{"formula": "low quartz (SiO2)", "case": "As_Si-N_O complex, charge -1, spin 1/2, about C1 symmetry, nucleus: Si with 4 O at 1.61 to 1.62 Å, 3.14 Å from the atom with the most spin", "xc": "PBEsol on HSE06 geometries", "remark": "this charge is never the stable one; the isotropic part lacks core polarization", "isotropic ²⁹Si hyperfine coupling a [MHz]": -29.9, "axial ²⁹Si hyperfine coupling b (A∥ = a + 2b) [MHz]": -1.42}
{"formula": "Si-I", "case": "In_Si-Fe_i complex, charge +1, spin 2, about Cs symmetry, nucleus: Si with 4 Si at 2.36 Å, 5.93 Å from the atom with the most spin, mean of 2 alike", "xc": "r2SCAN on HSE06 geometries", "remark": "the isotropic part lacks core polarization", "isotropic ²⁹Si hyperfine coupling a [MHz]": -4.19, "axial ²⁹Si hyperfine coupling b (A∥ = a + 2b) [MHz]": -0.64}
{"formula": "4H-SiC", "sg": "P63mc", "case": "B_Si-O_C complex, 4H polytype, charge 0, spin 1/2, on the hexagonal site of C and the quasi-cubic site of Si, about Cs symmetry, nucleus: Si with 4 C at 1.88 to 1.92 Å, 2.63 Å from the atom with the most spin", "xc": "HSE06", "remark": "the isotropic part lacks core polarization", "isotropic ²⁹Si hyperfine coupling a [MHz]": -10.2, "axial ²⁹Si hyperfine coupling b (A∥ = a + 2b) [MHz]": -2.47}
{"formula": "zinc blende Si0.5Ge0.5", "sg": "F-43m", "case": "C_i, an ordered alloy, charge +1, spin 1/2, about C2v symmetry, nucleus: Si with 4 Ge at 2.38 to 2.40 Å, 6.94 Å from the atom with the most spin, mean of 4 alike", "xc": "PBEsol on HSE06 geometries", "remark": "sensitive to the k-mesh; the isotropic part lacks core polarization", "isotropic ²⁹Si hyperfine coupling a [MHz]": -2.53, "axial ²⁹Si hyperfine coupling b (A∥ = a + 2b) [MHz]": 0.06}
{"formula": "β-Si3N4", "case": "P_Si-O_i complex, charge 0, spin 1/2, about Cs symmetry, nucleus: Si with 4 N at 1.73 to 1.74 Å, 3.35 Å from the atom with the most spin, mean of 2 alike", "xc": "HSE06", "remark": "the isotropic part lacks core polarization", "isotropic ²⁹Si hyperfine coupling a [MHz]": 2.46, "axial ²⁹Si hyperfine coupling b (A∥ = a + 2b) [MHz]": -0.60}
{"formula": "Si2N2O", "sg": "Cmc21", "case": "vacancy of Si, charge +1, spin 1/2, about C1 symmetry, nucleus: Si with 1 O at 1.64 Å and 3 N at 1.70 to 1.72 Å, 1.64 Å from the atom with the most spin", "xc": "HSE06", "remark": "the state is in doubt; the isotropic part lacks core polarization", "isotropic ²⁹Si hyperfine coupling a [MHz]": 41.3, "axial ²⁹Si hyperfine coupling b (A∥ = a + 2b) [MHz]": -1.08}